PBE gives AsCrNa [P4/nmm, no. 129] a formation energy of -0.27 eV/atom.
r²SCAN+D4 predicts that Li2SiO3 [Cmc21] has a formation energy of -2.77 eV/atom. Measurements on it find a formation enthalpy of -1648.1 kJ/mol (298 K).
r²SCAN+U predicts that FeGeOsO6 [P312] has a formation energy of -1.52 eV/atom.
r²SCAN+rVV10 gives Bi2InTe3Cl3 [R-3] a formation energy of -0.77 eV/atom.